First-principles data

KZnP (#194) by r²SCAN => formation energy from the elements -0.59 eV atom⁻¹
KSi3AsS5 (P1) by r2SCAN+rVV10 => formation energy from the elements -0.77 eV atom⁻¹
NaLiBa2As2 (#72) by r²SCAN => formation energy from the elements -1.10 eV atom⁻¹
Ag4TiTa3O12 (#148) by r²SCAN => formation energy from the elements -2.16 eV atom⁻¹
YGeSi (#63) by r2SCAN+rVV10 => formation energy from the elements -0.58 eV atom⁻¹
thiospinel CuFeCr4S8 by r²SCAN => formation energy from the elements -0.94 eV atom⁻¹
Tl3SbS4 (I-43m) by HSEsol => formation energy from the elements -0.28 eV atom⁻¹
Co4NiRh (#174) by r²SCAN => formation energy from the elements 0.00 eV atom⁻¹
LiSrSb (#189) by GGA-PBE => formation energy from the elements -0.94 eV atom⁻¹
MgZr3Cu4 (Im-3m) by GGA-PBE => formation energy from the elements -0.11 eV atom⁻¹
Ti2CuH2 (#139) by rev-vdW-DF2 => formation energy from the elements -0.32 eV atom⁻¹
Cu2ThSe4 (#66) by r2SCAN+rVV10 => formation energy from the elements -0.86 eV atom⁻¹
LiGaGe2N4 (#4) by r²SCAN => formation energy from the elements -0.50 eV atom⁻¹
NpVB4 (#55) by r²SCAN => formation energy from the elements -0.70 eV atom⁻¹
Cr3AlB2 (#47) by r²SCAN => formation energy from the elements -0.30 eV atom⁻¹
ilmenite silver antimonate (#148) by r²SCAN => formation energy from the elements -1.13 eV atom⁻¹